Ba2PdCmO6 (Fm-3m) by r2SCAN => field gradient Vzz (Ba) 0.00 ×10²¹ V/m², field gradient Vzz (Pd) 0.00 ×10²¹ V/m², field gradient Vzz (Cm) 0.00 ×10²¹ V/m², field gradient Vzz (O) 12.0 ×10²¹ V/m², field gradient's asymmetry (O) 0.00, quadrupole coupling size (O) 7.44 MHz
LaY2P (R-3m) by r2SCAN+rVV10 => resistivity times mean free path along worst axis 38.3 ×10⁻¹⁶ Ω m²
Zr3Mn8Si (Cm) by r2SCAN => mean Bader charge (Zr) 1.23 e, mean Bader charge (Mn) -0.36 e, mean Bader charge (Si) -0.77 e
Sc3Au4Sn4 (Immm) by r2SCAN => absorption of a small sphere in water (400 to 700 nm) 12 μm²/μm³, absorption of a small sphere in water (700 to 1350 nm) 4.0 μm²/μm³
MgAl2Te2Se2 (C2) by r2SCAN+rVV10 => mean Bader basin volume (Mg) 7.3 Å³, mean Bader basin volume (Al) 7.3 Å³, mean Bader basin volume (Te) 48.8 Å³, mean Bader basin volume (Se) 40.7 Å³
MnB4 (Immm) by r2SCAN => formation energy -0.22 eV/atom
Cs3UNp2S6 (C2/m) by r2SCAN+rVV10 => mean Bader charge (Cs) 0.77 e, mean Bader charge (U) 1.95 e, mean Bader charge (Np) 1.87 e, mean Bader charge (S) -1.33 e
Cs2BaThS4 (P2/m) by r2SCAN+rVV10 => electrons per atom (filled shells, Cs 5p) 6.0, band centre from the valence band top (filled shells, Cs 5p) -7.86 eV, electrons per atom (filled shells, Ba 5p) 6.0, band centre from the valence band top (filled shells, Ba 5p) -11.44 eV, electrons per atom (filled shells, Th 6d) 2.2, electrons per atom (filled shells, Th 5f) 0.6
Sm2Fe17H3 (R-3m) by r2SCAN => formation energy -0.03 eV/atom
Nb3Pd2Cu (P4/mmm) by r2SCAN => volume 15.7 Å³/atom
La5Ga2Ge5 (C2/m) by r2SCAN => interband ε2 (3 eV) 14, interband ε2 (5 eV) 8.7
K3Sr3OsO8 (R-3m) by HSE06 => theoretical least direct gap 1.32 eV